Simulation summary

TASK gives O-deficient site (V_O) with added H close to the a-Al2O3/a-InGa3Zn2O8 interface (1.2 Å into the a-Al2O3 from interface 1) (remark: one site in one model; shallow levels aren't counted; the passivant doesn't stay bonded at the defect; includes a wider rearrangement of the stack; its depth differs with its charge) a preferred charge state for a Fermi level at the valence band top of amorphous InGa3Zn2O8 of 3 e and a q at EF = E_CBM of amorphous InGa3Zn2O8 of 1 e. r²SCAN gives N_O near the a-HfO2/a-InGa3Zn2O8 interface (6.4 Å into the a-InGa3Zn2O8 from interface 1) (remark: one site in one model; shallow levels aren't counted) a preferred charge state for a Fermi level at the valence band top of amorphous InGa3Zn2O8 of 1 e and a q at EF = E_CBM of amorphous InGa3Zn2O8 of -1 e.